Calculated properties

1. CV2 (space group P-3m1), +5.4% shear strain between [0001] and [1-100]: HSE06 calculated band gap 0.00 eV [lab value: unstrained VC0.5 (alloy, orthorhombic, Pbcn): band gap 0 eV (a metal, no gap)]
2. AsHgKSr (space group F4̄3m), keeping the KSrHgSb lattice: r2SCAN+D3(BJ) calculated band gap 1.09 eV
3. Cd₂HgMg₃S₆ (space group P3m1): optB86b-vdW calculated band gap 1.07 eV
4. As₂Na₂Sn (space group P3̄m1): PBEsol+SOC calculated band gap 0.00 eV
5. InAlMo2O8 (space group P-3m1): HSE12s calculated band gap 3.98 eV
6. PtSnY (space group P6₃mc): HSE06 calculated band gap 0.00 eV
7. Ge₂Si₃Sn (space group I4̄m2), at 1 GPa: WC calculated band gap 0.16 eV
8. Bi₂CaMn₂ (space group I4/mmm), at 0.5 GPa: SOGGA calculated band gap 0.00 eV
9. As₄Ga₂In₃P (space group Imm2): DD-PBE0 calculated band gap 0.35 eV
10. BaGa₂Ge₂Sr (space group P4mm): HSE06 calculated band gap 0.00 eV
11. CuRh₂Si₂ (space group P4/mbm): HISS calculated band gap 0.00 eV
12. GeO₈Ti₂Zr (space group Pmmm): HSE06 calculated band gap 2.92 eV
13. ILiMgSe (space group R3m): HSE06 calculated band gap 3.98 eV
14. As₂CaLaPt₂ (space group P3̄m1): HSE06 calculated band gap 0.00 eV
15. Mo3Te2SSe3 (space group Cm): evGW0@r2SCAN calculated band gap 1.20 eV
16. ordered Ta₃Mo₀.₅W₁.₅ (space group Amm2): r2SCAN calculated band gap 0.00 eV
17. Nb₂Ta (space group P4/mmm): HSE06 calculated band gap 0.00 eV
18. B₆Ti₂W (space group R3̄m): AM05 calculated band gap 0.00 eV
19. alpha-cristobalite SiO2 (space group P41212), +1% biaxial strain in the (001) plane: GW (G0W0 from HSE06) calculated band gap 9.10 eV [lab value: unstrained SiO2 (phase not stated): band gap 8.8 eV]
20. ordered MoGe₀.₂₅Si₁.₇₅ (space group Pmm2): HISS calculated band gap 0.00 eV
21. AlPSeZn (space group R3m), (0001)-plane biaxial strain: +1.6%: r2SCAN0 calculated band gap 3.77 eV
22. Sb₂Se₂Te (space group R3̄m): M06 calculated band gap 1.60 eV
23. SrCaHgF6 (space group Imm2): LDA calculated band gap 2.81 eV
24. CaO₆TeZr (space group P312): HISS+SOC calculated band gap 5.49 eV
25. HgTe (space group F4̄3m): SG4 calculated band gap 0.00 eV [lab value: band gap 0.0 eV (zincblende, 298 K, zero-gap, direct)]
26. CNb₂ (space group P3̄m1), -1.2% axial strain in the [0001] direction: HSE06 calculated band gap 0.00 eV [lab value: unstrained NbC0.5 (alloy, orthorhombic): band gap 0 eV (a metal, no gap)]
27. Na₂SbTe₄Y (space group P2/m): HSE06 calculated band gap 1.42 eV
28. As₅BGa₄ (space group R3m), +1% axial strain in the [112̄0] direction: PBE0 calculated band gap 1.23 eV
29. half-Heusler CoMnTe, -3% axial strain in the [111] direction: HSE06 calculated band gap 0.00 eV
30. PVZr (space group I4/mmm): HSE06 calculated band gap 0.00 eV
31. BCRh₆Y₂ (space group Fm3̄m): HSE06 calculated band gap 0.00 eV
32. AlMo₃Nb₂ (space group R3̄m): HSE06 calculated band gap 0.00 eV